LDA predicts that CoSe2 [C2/m, no. 12] (remark: doubtful: it includes the strain energy of another functional's geometry) has a formation energy of -0.42 eV/atom. Experimentally, CoSe2 (Pa-3) has a formation enthalpy of -92.5 kJ/mol (298.15 K, from cell measurements at 343 to 431 K, electrochemical cell).

HSE06 predicts that Al2MoW [P4mm, no. 99] (remark: doubtful: it includes the strain energy of another functional's geometry) has a formation energy of -0.19 eV/atom.

PET-OMAD-S (machine-learned potential) predicts that ZnCd5S5Se [P2] has a formation energy of -0.65 eV/atom.

MS2 predicts that TiMn2O6 [P-31m] (remark: not the ground state; doubtful: it includes the strain energy of another functional's geometry) has a formation energy of -2.44 eV/atom.

LDA gives Ru3RhAl4 [I4/mmm] (remark: doubtful: it includes the strain energy of another functional's geometry) a formation energy of -0.76 eV/atom.

HSE06 predicts that Zr4N5 [C2/m, no. 12] (remark: doubtful: it includes the strain energy of another functional's geometry) has a formation energy of -1.73 eV/atom.

r²SCAN predicts that Cu4CaSrO4 [I-4m2, no. 119] has a formation energy of -1.55 eV/atom.

PBEsol predicts that Al3BAs3P [Cm, no. 8] has a formation energy of -0.26 eV/atom.

vdW-DF2 predicts that Ti5ZrHf2N8 [R3m, no. 160] (remark: doubtful: it includes the strain energy of another functional's geometry) has a formation energy of -1.85 eV/atom.

MS-B86bl predicts that Ti5Sb3 [I4/mcm, no. 140] (remark: doubtful: it includes the strain energy of another functional's geometry) has a formation energy of -0.52 eV/atom.

PBEsol predicts that GaAl2In3P6 [Cm, no. 8] has a formation energy of -0.35 eV/atom.

r²SCAN predicts that Cd2Si2Sb3As [C2, no. 5] has a formation energy of -0.03 eV/atom.

PET-OMAD-S+D3(BJ) (machine-learned potential) predicts that Cd4MgS2Te3 [R3m, no. 160] has a formation energy of -0.50 eV/atom.

mBEEF gives Zr2Ti3RuN6 [C2/m] (remark: doubtful: it includes the strain energy of another functional's geometry) a formation energy of -1.40 eV/atom.

MS2 gives Al2GaN2P [P3m1, no. 156] a formation energy of -0.76 eV/atom.

HSE06 predicts that ZnSn4 [Ccce] (remark: doubtful: it includes the strain energy of another functional's geometry) has a formation energy of 0.15 eV/atom.

r2SCAN+rVV10 predicts that TiCoScSi2 [C2/m, no. 12] has a formation energy of -0.79 eV/atom.

SG4 predicts that Au6Ag5Cu [Immm] (remark: doubtful: it includes the strain energy of another functional's geometry) has a formation energy of -0.04 eV/atom.

HSE06 gives Mg12Zn2AlGa [P4/mmm] (remark: doubtful: it includes the strain energy of another functional's geometry) a formation energy of -0.02 eV/atom.

PBEsol gives ZnAu3Y3Mg2 [Amm2, no. 38] a formation energy of -0.71 eV/atom.

PBEsol gives Ga7P3As2Sb2 [Cm, no. 8] a formation energy of -0.26 eV/atom.

PBEsol predicts that Ta2VNi6Zn3 [Cmmm] has a formation energy of -0.26 eV/atom.

PBEsol predicts that Al5AuPtSr [Imm2, no. 44] has a formation energy of -0.65 eV/atom.

SCAN+rVV10 predicts that Bi2Ag3Rb2Cs [R-3m, no. 166] has a formation energy of -0.32 eV/atom.